DFT results

S at the Σ9 (114)[1-10] symmetric tilt grain boundary in bcc Mo, interstitial, 4.75 solute atoms per nm² by r2SCAN (remark: the solute changed the boundary's structure) → minimum S-Mo distance 2.34 Å, S solute Bader net charge -1.23 e, additional expansion perpendicular to the boundary plane vs. the clean boundary 0.51 Å